DFT results

## Ge-doped Σ9 (114)[1-10] symmetric tilt grain boundary in bcc Mo, X_Mo substitutional at the GB, distance to GB plane 1.3 Å, one X atom per 0.84 nm²
r2SCAN results
remark: this method missed its lab check
impurity segregation energy with respect to the substitutional position in bulk Mo (negative = attractive): -0.62 eV